DFT results

1. rhodium zinc boride (Rh2Zn2B) (#127): r2SCAN EFG tensor eigenvalue Vzz for B 2.55 ×10²¹ V/m², (Vxx − Vyy)/Vzz at the B site 0.00, unsigned quadrupole coupling constant (QCC) of B 2.50 MHz, highest-frequency B NQR line 1.25 MHz
2. RbNiPS4 (I4/mcm): r²SCAN+rVV10 shifted to the HSE06 gap threshold energy for direct absorption of 1 per micrometer 3.32 eV, computed absorption edge offset above Eg 0.43 eV, threshold energy for direct absorption of 10 per micrometer 3.48 eV, α_dir(589 nm) 0.00 per μm, maximum theoretical PV efficiency for a 0.5-micrometer-thick absorber (direct absorption only) 1.9 %
3. sodium thallium plutonium selenide (NaTl3Pu2Se6) (#12): r²SCAN+rVV10 formation energy -1.18 eV atom⁻¹
4. thallium chromium selenide (Tl4CrSe4) (#12): HSE06 computed band gap Eg 0.00 eV
5. potassium calcium plutonium oxide (K3CaPu2O9) (#8): r²SCAN+U net μ_spin (SOC) 0.91 μB per formula unit
6. rubidium iridium lead hydride (RbIrPbH6) (#156): r²SCAN shifted to the HSE06 gap threshold energy for direct absorption of 1 per micrometer 3.14 eV, computed absorption edge offset above Eg 0.30 eV, threshold energy for direct absorption of 10 per micrometer 3.30 eV, α_dir(589 nm) 0.00 per μm, maximum theoretical PV efficiency for a 0.5-micrometer-thick absorber (direct absorption only) 2.8 %
7. PdAuSi (F-43m): r2SCAN intensity reflection coefficient at 450 nm 47 %, intensity reflection coefficient at 550 nm 75 %, intensity reflection coefficient at 633 nm 90 %, intensity reflection coefficient at 650 nm 91 %
8. scandium iron sulfide (Sc6FeS2) (#189): r2SCAN bare plasma frequency ωpl 1.93 eV, vF,rms 1.79 ×10⁵ m/s, product of resistivity and mean free path 27.0 ×10⁻¹⁶ Ω m², minimum plasma frequency 1.34 eV, largest principal value of ωp 2.76 eV, ρλ product along the best axis 14.1 ×10⁻¹⁶ Ω m²
9. C7H9CuNO7P2 (#2): r²SCAN+rVV10 EFG tensor eigenvalue Vzz for N 1.67 ×10²¹ V/m², (Vxx − Vyy)/Vzz at the N site 0.55, unsigned quadrupole coupling constant (QCC) of N 0.824 MHz, highest-frequency N NQR line 0.731 MHz, EFG tensor eigenvalue Vzz for Cu -11.8 ×10²¹ V/m², (Vxx − Vyy)/Vzz at the Cu site 0.07
10. zirconium antimonide (ZrSb) (#194): r²SCAN+rVV10 ε′(633 nm) 1.9, imaginary part of the relative permittivity at 633 nm 14
11. Ce4AsTe3 (#139): r²SCAN+rVV10 D(EF) with spin-orbit interaction 0.95 per eV per atom
12. thallium protactinium uranium sulfide (Tl3PaU3S8) (#166): r²SCAN+rVV10 formation energy -1.42 eV atom⁻¹
13. BaYGe4N7 (P63mc): r2SCAN average Bader volume per Ba atom 23.8 Å³, average Bader volume per Y atom 12.4 Å³, average Bader volume per Ge atom 9.0 Å³, average Bader volume per N atom 14.8 Å³
14. rubidium actinium scandium telluride (Rb3AcSc2Te6) (#12): r²SCAN+rVV10 minimum Sc–Te interatomic distance 2.99 angstrom, minimum Ac–Te interatomic distance 3.28 angstrom, minimum Rb–Te interatomic distance 3.49 angstrom
15. RbIO2Cl2 (#63): r²SCAN+rVV10 unsigned quadrupole coupling constant (QCC) of I 882 MHz, highest-frequency I NQR line 255 MHz, EFG tensor eigenvalue Vzz for Cl 18.4 ×10²¹ V/m², (Vxx − Vyy)/Vzz at the Cl site 0.00, unsigned quadrupole coupling constant (QCC) of Cl 36.3 MHz, highest-frequency Cl NQR line 18.2 MHz
16. K4CuNi3F12 (Im-3m): r²SCAN+U shifted to the HSE06 gap threshold energy for direct absorption of 10 per micrometer 6.24 eV, α_dir(589 nm) 0.00 per μm, maximum theoretical PV efficiency for a 0.5-micrometer-thick absorber (direct absorption only) 0.0 %
17. Y2SiAs (Cmcm): r2SCAN electronic density of states at the Fermi level N(EF) 0.28 per eV per atom
18. C17H15BF2N2O2 (#2): r²SCAN+rVV10 number of electrons in occupied 2p states per O atom 4.3, O 2p-band center vs. VBM (occupied states) -5.05 eV, number of electrons in occupied 2p states per N atom 3.3, N 2p-band center vs. VBM (occupied states) -5.14 eV, number of electrons in occupied 2p states per F atom 5.5, F 2p-band center vs. VBM (occupied states) -5.45 eV
19. Ta-Fe-Co compound Ta2FeCo (#38): r2SCAN mean sphere-integrated spin moment per Fe atom 0.55 μ_B, mean sphere-integrated spin moment per Co atom 0.65 μ_B
20. Nb-Ni-Ga compound Nb4NiGa (#124): r2SCAN number of electrons in occupied 4p states per Ga atom 2.4, centre of gravity of the occupied Ga 4p states with respect to the Fermi energy -2.94 eV
21. lanthanum tungsten oxide (La2WO6) (#14): r²SCAN shifted to the HSE06 gap index of refraction at 589 nm for light polarized 4° from the c-axis 2.08, refractive index at 589 nm nearly parallel to a* 2.12, b-axis refractive index at 589 nm 2.15
22. lithium copper indium fluoride (LiCuInF6) (#102): r²SCAN+U unsigned quadrupole coupling constant (QCC) of Cu 165 MHz, highest-frequency Cu NQR line 82.8 MHz, EFG tensor eigenvalue Vzz for In 6.32 ×10²¹ V/m², (Vxx − Vyy)/Vzz at the In site 0.69, unsigned quadrupole coupling constant (QCC) of In 118 MHz, highest-frequency In NQR line 18.9 MHz
23. Ba-Ca-Mg compound BaCa2Mg2 (#127): r2SCAN mean Bader charge on barium atoms 0.85 e, mean Bader charge on calcium atoms 1.10 e, mean Bader charge on magnesium atoms -1.53 e
24. PtSiBi (#166): r²SCAN+rVV10 bare plasma frequency ωpl 6.06 eV, vF,rms 9.90 ×10⁵ m/s, product of resistivity and mean free path 13.7 ×10⁻¹⁶ Ω m², minimum plasma frequency 4.48 eV, largest principal value of ωp 6.71 eV, ρλ product along the best axis 11.1 ×10⁻¹⁶ Ω m²
25. sodium copper rhodium oxide (Na2CuRhO4) (#10): r2SCAN G 70.4 GPa, Young modulus 179 GPa, ν 0.27, mass density 5.51 g/cc, bulk modulus −V(∂P/∂V) 127 GPa, universal elastic anisotropy index 0.23
26. Ca-Ag-Zn compound Ca2Ag5Zn2 (#123): r2SCAN EFG tensor eigenvalue Vzz for Zn -1.80 ×10²¹ V/m², (Vxx − Vyy)/Vzz at the Zn site 0.00, unsigned quadrupole coupling constant (QCC) of Zn 5.32 MHz, highest-frequency Zn NQR line 1.60 MHz
27. Sr-Mg-Pt-Ga compound SrMgPt2Ga (#119): r2SCAN imaginary dielectric function ε2 (interband only) at 0.5 eV 52, imaginary dielectric function ε2 (interband only) at 0.75 eV 29, imaginary dielectric function ε2 (interband only) at 1 eV 26, imaginary dielectric function ε2 (interband only) at 1.25 eV 25, imaginary dielectric function ε2 (interband only) at 1.5 eV 19, imaginary dielectric function ε2 (interband only) at 2 eV 13
28. tantalum vanadium platinum nitride (Ta2VPtN) (#123): r2SCAN formation energy -0.86 eV atom⁻¹
29. vacancy-ordered double perovskite rubidium hexabromotitanate(IV): r²SCAN+rVV10 shifted to the HSE06 gap α_dir(589 nm) 0.00 per μm, maximum theoretical PV efficiency for a 0.5-micrometer-thick absorber (direct absorption only) 7.9 %
30. beta-Cu3Fe4V6O24: r²SCAN+U average Bader volume per Cu atom 10.6 Å³, average Bader volume per Fe atom 7.6 Å³, average Bader volume per V atom 7.5 Å³, average Bader volume per O atom 14.5 Å³
31. Co-Rh-Ir compound CoRhIr4 (#59): r2SCAN formation energy 0.01 eV atom⁻¹
32. Ca3SbP (#62): r²SCAN+rVV10 EFG tensor eigenvalue Vzz for Sb -4.73 ×10²¹ V/m², (Vxx − Vyy)/Vzz at the Sb site 0.27, unsigned quadrupole coupling constant (QCC) of Sb 62.2 MHz, highest-frequency Sb NQR line 18.4 MHz, EFG tensor eigenvalue Vzz for P -1.53 ×10²¹ V/m², (Vxx − Vyy)/Vzz at the P site 0.97